Simulation summary

Within HSE06+D3, C5H5F3Zr [P21/m] (at 1.5 GPa) is found to have a volume of 11 Å^3/atom. Within DFT-r2SCAN, CsCl-type InLa [Pm-3m] (remark: doubtful) is found to have a volume of 31 Å^3/atom.